DFT results

Crystal  System  Functional  Remark  Result
isolated neutral Cr–Ga atom pair  lowest electronic state found, head-on collision, by centre-of-mass energy  scalar-relativistic r2SCAN  not checked against measurements  classical turning point at 1 eV 1.909 Å; classical turning point at 3 eV 1.756 Å; classical turning point at 10 eV 1.513 Å; classical turning point at 30 eV 1.259 Å; classical turning point at 100 eV 0.989 Å; classical turning point at 300 eV 0.749 Å
AlN (wurtzite), Mg content 25% and V content 12.5% of cation sites  stress-free, one quasi-random Al30Mg12V6N48 cell, single domain  r2SCAN  the same calculation in r2SCAN+rVV10 missed its lab check; the gap is narrow, which makes responses unsure  33 component of the piezoelectric strain tensor d 9.6 pm/V; 31 component of the piezoelectric strain tensor d -3.5 pm/V; 15 component of the piezoelectric strain tensor d -2.0 pm/V; d33,f of a substrate-clamped film along the c axis 6.52 pm/V